First-principles data

Compound & System & Functional & Remark & Donor ionization energy (+/0) [eV] & Trap depth Ec − Et (0/-) [eV] & Trap level Et − Ev (+/-) [eV] & Trap level Et − Ev (+/0) [eV] & Acceptor ionization energy (0/-) [eV] \\
\hline
amorphous InGaZnO4 (quenching rate = 3 K/ps) with one O atom replaced by N & first shell of the O site before the defect is introduced: Zn at 1.98 Å, In at 2.15, 2.17 and 2.19 Å & HSE06 (relaxed in HSE06) & a learned potential made the glass; not checked against measurements, and a related check on crystals missed; one site in one model & 1.00 & 1.00 & 1.70 & 1.70 & 1.70 \\